First-principles data

DFT (PBEsol) predicts that the band of the Si-O stretch of OH bonded to Si (the higher in wavenumber of 2 such; one mode per cell) at the reacting site after the step Zn-O-H* + Hf(NMe2)4 → Zn-O-Hf(NMe2)3* + HNMe2 (earlier: ZnMe2 binds at O-H and loses Me as CH4, then H2O replaces the grafted group's Me with OH, releasing CH4) on α-cristobalite SiO$_2$(101) with a single-silanol density of 4.9 nm⁻² (cell covering 1.6 square nanometres) (remark: not checked against measurements; the product may have lower forms) has a surface-normal component of the infrared intensity per cell of 15 km/mol. r2SCAN molecular dynamics gives the recoil ejection of Cl from the surface of aminated monoclinic HfO2(001), with 3.8 bridging NH2 and 3.8 bridging OH per nm², then modified (added HCl: 5.7 per nm²) (kick along the outward normal to the Cl atom, which has no covalent bonds to the surface and lies 0.08 Å below the highest atom, 1.06 nm² cell at 0 K) (remark: not checked against measurements; may be off, as the trajectory didn't conserve energy well) an outward E$_{kin}$ of ClH(NH$_3$) after escape (estimate for 1.248 eV recoil) of 0.07 eV.